We ran DFT (r2SCAN) on polar orthorhombic (Pca21) Hf<sub>0.5</sub>Zr<sub>0.5</sub>O<sub>2</sub> with Er on 6.25% of the cation sites and compensating vacancies on 1.56% of the O sites ((001)-oriented film at -2% biaxial strain, single Hf<sub>15</sub>Zr<sub>15</sub>Er<sub>2</sub>O<sub>63</sub> special quasirandom structure) (remark: not checked against measurements) and found that its lattice constant a is 5.171 Å, its lattice constant b is 4.964 Å and its lattice constant c is 5.172 Å.